Relaxed structures from a DFT study of WF6 adsorbed on bare amorphous HfO2

They can include metastable forms and reference structures, such as a clean host or a free molecule. Learned potentials proposed many of the starting structures, and made any amorphous part.

A slab (F6H6Hf28O59W), relaxed in r2SCAN+rVV10 with the first 49 atoms held:
100
Lattice="11.0452 0 0 -0.3012 10.8186 0 0 0 32" pbc="T T F"
H 3.936 6.808 5
O 4.146 7.473 5.655
H 0.503 1.544 6.021
H 2.618 3.776 6.006
O 1.034 0.885 6.479
O 1.971 3.436 6.627
H 6.892 8.544 6.691
O 1.544 9.102 6.869
O 9.528 8.735 7.066
Hf 3.057 7.979 7.209
H 4.377 10.627 7.22
O 2.018 6.307 7.3
O 4.565 9.685 7.311
O 6.901 8.257 7.61
Hf -0.088 9.996 7.559
O 10.165 4.413 7.75
Hf 2.333 1.742 7.914
O 4.261 1.958 7.916
Hf 1.026 4.792 7.981
H 6.879 6.044 7.958
O 9.872 0.572 8.287
O 6.962 5.309 8.578
O 7.571 2.533 8.751
Hf 8.725 8.243 8.782
O 1.72 0.124 8.932
Hf 5.617 9.168 9.042
O 1.548 3.061 9.13
Hf 8.717 4.309 9.109
O 3.958 7.954 9.117
Hf 5.618 2.347 9.356
O 9.403 6.454 9.389
O 10.53 9.066 9.431
O 5.564 0.263 9.567
Hf 8.797 1.012 9.78
O 7.66 9.826 9.836
O 0.983 5.385 9.872
O 5.046 4.194 9.951
O 6.887 7.56 9.973
O 9.74 2.813 10.215
Hf 6.206 5.764 10.69
O 1.466 8.172 10.661
Hf 0.733 10.249 10.7
Hf -0.152 6.857 10.828
Hf 0.517 3.438 10.92
O 7.726 4.499 10.956
O 4.279 2.079 11.061
O 6.846 1.814 11.203
Hf 3.387 7.977 11.179
O 5.192 9.052 11.168
O 9.896 0.136 11.289
O 0.93 1.458 11.272
O 4.149 6.109 11.394
O 10.288 5.027 11.592
O 2.828 10.207 11.608
Hf 7.386 8.727 11.728
Hf 5.15 0.339 11.794
Hf 3.984 3.951 11.773
O 9.406 8.049 11.839
O 2.038 4.04 12.185
O 6.762 6.902 12.393
Hf 7.452 3.115 12.599
O 6.65 10.402 12.569
O 0.429 9.83 12.7
O 5.776 4.447 12.766
O 0.49 6.789 12.868
Hf 10.72 1.024 12.955
O -0.049 3.092 13.188
O 3.002 8.102 13.229
O 8.824 1.76 13.346
Hf 10.376 5.081 13.571
O 6.336 1.856 13.732
O 8.384 4.695 13.726
Hf 2.231 10.07 13.741
O 4.336 0.192 13.805
O 1.617 1.15 13.772
O 3.805 3.311 13.762
Hf 10.181 8.592 13.781
O 7.968 8.707 13.909
Hf 7.9 0.134 14.226
Hf 1.852 3.107 14.193
Hf 7.665 6.617 14.154
Hf 1.921 6.829 14.37
O 9.653 10.506 14.385
O 9.653 6.778 14.626
O 0.987 4.935 14.744
Hf 5.047 4.726 14.821
O 0.971 8.505 14.883
O 3.476 5.85 15.092
Hf 5.214 1.436 15.347
O 6.339 6.121 15.385
O 6.75 0.28 15.779
F 3.108 2.236 15.774
O 2.034 10.641 15.843
F 0.887 2.236 16.045
O 5.514 3.272 15.992
W 2.13 0.979 17.148
F 4.21 0.794 17.174
F 0.412 0.56 17.642
F 2.452 2.522 18.141
F 2.19 10.732 18.594

A slab (F6H6Hf28O59W), relaxed in r2SCAN+rVV10 with the first 49 atoms held:
100
Lattice="11.0452 0 0 -0.3012 10.8186 0 0 0 32" pbc="T T F"
H 3.936 6.808 5
O 4.146 7.473 5.655
H 0.503 1.544 6.021
H 2.618 3.776 6.006
O 1.034 0.885 6.479
O 1.971 3.436 6.627
H 6.892 8.544 6.691
O 1.544 9.102 6.869
O 9.528 8.735 7.066
Hf 3.057 7.979 7.209
H 4.377 10.627 7.22
O 2.018 6.307 7.3
O 4.565 9.685 7.311
O 6.901 8.257 7.61
Hf -0.088 9.996 7.559
O 10.165 4.413 7.75
Hf 2.333 1.742 7.914
O 4.261 1.958 7.916
Hf 1.026 4.792 7.981
H 6.879 6.044 7.958
O 9.872 0.572 8.287
O 6.962 5.309 8.578
O 7.571 2.533 8.751
Hf 8.725 8.243 8.782
O 1.72 0.124 8.932
Hf 5.617 9.168 9.042
O 1.548 3.061 9.13
Hf 8.717 4.309 9.109
O 3.958 7.954 9.117
Hf 5.618 2.347 9.356
O 9.403 6.454 9.389
O 10.53 9.066 9.431
O 5.564 0.263 9.567
Hf 8.797 1.012 9.78
O 7.66 9.826 9.836
O 0.983 5.385 9.872
O 5.046 4.194 9.951
O 6.887 7.56 9.973
O 9.74 2.813 10.215
Hf 6.206 5.764 10.69
O 1.466 8.172 10.661
Hf 0.733 10.249 10.7
Hf -0.152 6.857 10.828
Hf 0.517 3.438 10.92
O 7.726 4.499 10.956
O 4.279 2.079 11.061
O 6.846 1.814 11.203
Hf 3.387 7.977 11.179
O 5.192 9.052 11.168
O 9.968 0.198 11.28
O 4.159 6.139 11.323
O 1.015 1.502 11.382
O 10.312 5.046 11.611
O 2.822 10.202 11.588
Hf 5.132 0.304 11.685
Hf 3.979 3.968 11.724
Hf 7.376 8.715 11.746
O 9.413 8.085 11.813
O 2.01 4.154 12.163
O 6.758 6.889 12.417
Hf 7.437 3.118 12.634
O 5.746 4.426 12.628
O 6.668 10.449 12.566
O 0.466 9.928 12.709
O 0.482 6.84 12.937
Hf 10.784 1.061 13.027
O -0.03 3.133 13.223
O 3.046 8.107 13.236
O 8.78 1.684 13.364
O 3.796 2.919 13.5
O 4.453 0.234 13.637
Hf 10.382 5.152 13.604
O 8.387 4.707 13.684
Hf 2.259 10.095 13.743
Hf 10.24 8.544 13.773
O 7.941 8.668 13.915
Hf 1.952 3.33 14.045
O 1.605 1.233 14.128
O 6.287 2.474 14.218
Hf 7.556 6.52 14.208
Hf 7.724 10.782 14.223
O 3.378 5.25 14.379
O 9.727 10.457 14.408
Hf 2.064 6.841 14.468
O 9.559 6.779 14.648
Hf 5.061 4.188 14.747
O 0.974 8.614 14.785
O 0.925 4.997 14.855
O 6.246 5.702 15.334
Hf 5.079 1.112 15.377
O 6.824 0.256 15.676
O 3.052 10.248 15.738
O 4.435 2.858 16.071
F 3.025 7.598 16.09
F 5.035 8.829 16.863
F 4.816 0.32 17.376
F 1.542 9.114 17.41
W 3.358 9.443 17.369
F 3.481 7.976 18.503
F 2.993 10.391 18.896

A slab (F6H6Hf28O59W), relaxed in r2SCAN+rVV10 with the first 49 atoms held:
100
Lattice="11.0452 0 0 -0.3012 10.8186 0 0 0 32" pbc="T T F"
H 3.936 6.808 5
O 4.146 7.473 5.655
H 0.503 1.544 6.021
H 2.618 3.776 6.006
O 1.034 0.885 6.479
O 1.971 3.436 6.627
H 6.892 8.544 6.691
O 1.544 9.102 6.869
O 9.528 8.735 7.066
Hf 3.057 7.979 7.209
H 4.377 10.627 7.22
O 2.018 6.307 7.3
O 4.565 9.685 7.311
O 6.901 8.257 7.61
Hf -0.088 9.996 7.559
O 10.165 4.413 7.75
Hf 2.333 1.742 7.914
O 4.261 1.958 7.916
Hf 1.026 4.792 7.981
H 6.879 6.044 7.958
O 9.872 0.572 8.287
O 6.962 5.309 8.578
O 7.571 2.533 8.751
Hf 8.725 8.243 8.782
O 1.72 0.124 8.932
Hf 5.617 9.168 9.042
O 1.548 3.061 9.13
Hf 8.717 4.309 9.109
O 3.958 7.954 9.117
Hf 5.618 2.347 9.356
O 9.403 6.454 9.389
O 10.53 9.066 9.431
O 5.564 0.263 9.567
Hf 8.797 1.012 9.78
O 7.66 9.826 9.836
O 0.983 5.385 9.872
O 5.046 4.194 9.951
O 6.887 7.56 9.973
O 9.74 2.813 10.215
Hf 6.206 5.764 10.69
O 1.466 8.172 10.661
Hf 0.733 10.249 10.7
Hf -0.152 6.857 10.828
Hf 0.517 3.438 10.92
O 7.726 4.499 10.956
O 4.279 2.079 11.061
O 6.846 1.814 11.203
Hf 3.387 7.977 11.179
O 5.192 9.052 11.168
O 10.011 0.191 11.218
O 1.033 1.521 11.387
O 4.204 6.139 11.389
O 10.275 5.03 11.603
O 2.844 10.213 11.557
Hf 5.109 0.289 11.691
Hf 4.006 3.957 11.743
O 9.394 8.121 11.723
Hf 7.364 8.687 11.746
O 2.041 4.142 12.213
O 6.899 6.775 12.387
O 6.662 10.45 12.52
Hf 7.499 3.146 12.556
O 5.736 4.239 12.727
O 0.42 9.904 12.723
O 0.356 6.866 12.902
Hf 10.746 1.048 12.983
O 8.85 1.757 13.217
O -0.066 3.143 13.236
O 2.853 8.123 13.227
O 3.756 2.873 13.535
Hf 10.298 5.125 13.579
O 4.503 0.091 13.716
Hf 10.076 8.6 13.703
O 8.309 4.696 13.818
O 7.929 8.658 13.819
Hf 2.215 10.125 13.833
O 1.515 1.212 14.142
Hf 1.868 3.218 14.113
Hf 7.886 0.142 14.185
O 6.58 2.103 14.156
Hf 7.483 6.57 14.3
F 5.465 7.609 14.313
O 9.576 10.516 14.34
Hf 1.764 6.968 14.456
O 3.675 5.897 14.595
O 9.464 6.787 14.587
O 0.95 5.051 14.735
Hf 5.132 3.225 14.897
O 0.719 8.553 14.897
O 5.881 5.168 15.386
O 2.815 10.017 15.684
O 6.55 10.461 15.726
Hf 4.607 10.798 15.694
F 3.002 3.622 15.768
W 4.739 6.604 15.836
O 4.839 1.836 16.224
F 6.832 7.124 16.212
F 2.793 7.138 16.347
F 4.798 8.402 16.52
F 4.6 5.86 17.508
